NbO (Pm-3m, cubic), neutral V_{Nb}, 24-atom cell by PBE -> mean density of states in a window of roughly ±0.4 eV centred on E_F 0.374 states/eV per atom
GeSiW (Cm, monoclinic), neutral V_{Ge} (next to 2 Ge, 3 Si and 5 W), 36-atom cell by PBEsol -> mean density of states in a window of roughly ±0.4 eV centred on E_F 0.305 states/eV per atom
zincblende Sn0.5Ge0.5, neutral V_{Sn}, 32-atom cell by revPBE -> mean density of states in a window of roughly ±0.4 eV centred on E_F 0.324 states/eV per atom
CGeTi2 MAX phase (P6_3/mmc, hexagonal), Sc_{Ti}, 1 in 16 by PBE -> mean density of states in a window of roughly ±0.4 eV centred on E_F 0.416 states/eV per atom
PdSe2 (Pa-3, cubic) by PW91 -> mean density of states in a window of roughly ±0.4 eV centred on E_F 0.560 states/eV per atom
SbVS4 (P-6m2) by LDA -> mean density of states in a window of roughly ±0.4 eV centred on E_F 0.607 states/eV per atom, spin polarisation in the vicinity of the Fermi level -6.23 %, largest on-site spin moment 0.278 Bohr magnetons
AlCuLi6 (P-6m2, hexagonal) by r2SCAN -> mean density of states in a window of roughly ±0.4 eV centred on E_F 0.346 states/eV per atom
MoReS2Te2 (Imm2), I substituting for S (next to 2 Mo and 1 Re), 1 in 8 by revTPSS -> mean density of states in a window of roughly ±0.4 eV centred on E_F 0.388 states/eV per atom
MoSe2Te2Ti (P3m1, trigonal), neutral Te_{Ti}, 24-atom cell by r2SCAN+rVV10 -> mean density of states in a window of roughly ±0.4 eV centred on E_F 0.287 states/eV per atom
AsGa3Sb2 (P3m1, trigonal), neutral V_{As}, under +3% of biaxial strain in the (0001) plane ({111} on the underlying cubic axes), 24-atom cell by LDA (remark: doubtful) -> mean density of states in a window of roughly ±0.4 eV centred on E_F 0.170 states/eV per atom
HfWN2 (P-6m2) by rSCAN -> mean density of states in a window of roughly ±0.4 eV centred on E_F 0.258 states/eV per atom
ordered Hf0.5Zr0.5N (P-6m2, hexagonal) by vdW-DF-C09 -> mean density of states in a window of roughly ±0.4 eV centred on E_F 0.251 states/eV per atom